Computed values

G0W0@r²SCAN run on Rb2SbBrCl4 (space group Cm) finished: calculated excess of the least direct gap over the band gap by G0W0, before the exciton = 0.26 eV
G0W0@r²SCAN run on KVO3 (space group P21) finished: calculated excess of the least direct gap over the band gap by G0W0, before the exciton = 0.10 eV
G0W0@r²SCAN run on Ba2CdB6O12 (space group R-3) finished: calculated excess of the least direct gap over the band gap by G0W0, before the exciton = 0.54 eV
G0W0@r²SCAN run on calcite-type gallium orthoborate finished: calculated excess of the least direct gap over the band gap by G0W0, before the exciton = 0.00 eV
G0W0@r²SCAN run on K2Si4O9 (space group P63/m) finished: calculated excess of the least direct gap over the band gap by G0W0, before the exciton = 0.37 eV
G0W0@r²SCAN run on Lu(OH)2Cl (space group P21/m) finished: calculated excess of the least direct gap over the band gap by G0W0, before the exciton = 0.00 eV
G0W0@r²SCAN run on Sr2BN2Cl (space group R-3m) finished: calculated excess of the least direct gap over the band gap by G0W0, before the exciton = 0.48 eV
G0W0@r²SCAN run on cesium sodium lead chloride CsNa2Pb2Cl7 (space group P4/mmm) finished: calculated excess of the least direct gap over the band gap by G0W0, before the exciton = 0.00 eV
G0W0@r²SCAN run on KCdCl3 (space group R-3) finished: calculated excess of the least direct gap over the band gap by G0W0, before the exciton = 0.06 eV
G0W0@r²SCAN run on barium metaborate (BaB2O4) (space group R-3c) finished: calculated excess of the least direct gap over the band gap by G0W0, before the exciton = 0.10 eV
G0W0@r²SCAN run on cubic perovskite barium zirconium oxide finished: calculated excess of the least direct gap over the band gap by G0W0, before the exciton = 0.31 eV
G0W0@r²SCAN run on Ba3SbI3 (space group Pm-3m) finished: calculated excess of the least direct gap over the band gap by G0W0, before the exciton = 0.00 eV
G0W0@r²SCAN run on MgPH2Br (space group I212121) finished: calculated excess of the least direct gap over the band gap by G0W0, before the exciton = 0.03 eV
G0W0@r²SCAN run on barium aluminum hydride BaAlH5 (space group Pna21) finished: calculated excess of the least direct gap over the band gap by G0W0, before the exciton = 0.16 eV
G0W0@r²SCAN run on Na3Nb3O6(BO3)2 (space group Cc) finished: calculated excess of the least direct gap over the band gap by G0W0, before the exciton = 0.03 eV
G0W0@r²SCAN run on lithium perchlorate (LiClO4) (space group Pnma) finished: calculated excess of the least direct gap over the band gap by G0W0, before the exciton = 0.05 eV
G0W0@r²SCAN run on lithium metaphosphate (LiPO3) (space group Cc) finished: calculated excess of the least direct gap over the band gap by G0W0, before the exciton = 0.00 eV
G0W0@r²SCAN run on potassium sodium aluminum phosphide K2NaAlP2 (space group Ibam) finished: calculated excess of the least direct gap over the band gap by G0W0, before the exciton = 0.30 eV
G0W0@r²SCAN run on thoreaulite (SnTa2O6) finished: calculated excess of the least direct gap over the band gap by G0W0, before the exciton = 0.03 eV
G0W0@r²SCAN run on magnesium fluosilicate (MgSiF6) (space group Fm-3m) finished: calculated excess of the least direct gap over the band gap by G0W0, before the exciton = 0.00 eV
G0W0@r²SCAN run on calcite LuBO3 (space group R-3c) finished: calculated excess of the least direct gap over the band gap by G0W0, before the exciton = 0.37 eV
G0W0@r²SCAN run on YOBr (space group R-3m) finished: calculated excess of the least direct gap over the band gap by G0W0, before the exciton = 0.24 eV
G0W0@r²SCAN run on olivine-type Mg2SiS4 (space group Pnma) finished: calculated excess of the least direct gap over the band gap by G0W0, before the exciton = 0.00 eV
G0W0@r²SCAN run on fresnoite (Ba2TiSi2O8) finished: calculated excess of the least direct gap over the band gap by G0W0, before the exciton = 0.07 eV
G0W0@r²SCAN run on Sr5As3H (space group P63/mcm) finished: calculated excess of the least direct gap over the band gap by G0W0, before the exciton = 0.04 eV
G0W0@r²SCAN run on zirconium tin chloride ZrSnCl6 (space group P-31c) finished: calculated excess of the least direct gap over the band gap by G0W0, before the exciton = 0.03 eV
G0W0@r²SCAN run on Cs2O2 (space group Immm) finished: calculated excess of the least direct gap over the band gap by G0W0, before the exciton = 0.05 eV
G0W0@r²SCAN run on tetragonal YOCl (space group P4/nmm) finished: calculated excess of the least direct gap over the band gap by G0W0, before the exciton = 0.03 eV
G0W0@r²SCAN run on NaCaAsO4 (space group Pnma) finished: calculated excess of the least direct gap over the band gap by G0W0, before the exciton = 0.00 eV
G0W0@r²SCAN run on lithium chlorate (LiClO3) (space group P1) finished: calculated excess of the least direct gap over the band gap by G0W0, before the exciton = 0.17 eV
G0W0@r²SCAN run on intermetallic KCaBi (space group P4/nmm) finished: calculated excess of the least direct gap over the band gap by G0W0, before the exciton = 0.12 eV
G0W0@r²SCAN run on K2P4O11 (space group C2) finished: calculated excess of the least direct gap over the band gap by G0W0, before the exciton = 0.02 eV